PET-OMAD-S+D3(BJ) (machine-learned potential) gives Hf₂SnSSe₅ (P3m1) (under uniaxial strain of +2.4% in the [112̄0] direction, other dimensions fixed) (remark: without LO-TO splitting) a highest zone-center phonon of 287 cm⁻¹.
GGA-PBEsol gives gallium aluminum phosphide (GaAlP₂) (C2/m) (at 2 GPa) a volume of 20.1 Å³ per atom.